DFT results

| Crystal | Symmetry | Method | Heat of formation [eV atom⁻¹] | experiment |
|---|---|---|---|---|
| A15 Nb3Ge | Pm-3n | revPBE | -0.28 | - |
| Mg$_{3}$Al$_{2}$Si$_{3}$O$_{12}$ | Ia$\bar{3}$d | DFT (PBEsol) | -2.92 | formation enthalpy = -6282.1 kJ/mol, or -3.2555 eV/atom (pyrope, 298 K) |
| vanadium trichloride | R$\bar{3}$ | rVV10 | -1.46 | formation enthalpy = -580.7 kJ/mol, or -1.505 eV/atom (298 K) |
| RTA (RTA) | - | HSE06+D3 | -2.27 | - |